Simulation summary

## Ba6SSe5 (C2/m), P substituting for Se (site 2 of 3), 1 in 15
DD-r²SCANH results
remark: doubtful
calculated widest DOS gap near the Fermi level E_F: 2.021 eV

## lead cadmium tin telluride (Pb2CdSnTe4) (No. 99), (110) surface plane, 12.6 Å film
HSE06 results
E_vac − E_CBM: 4.1 eV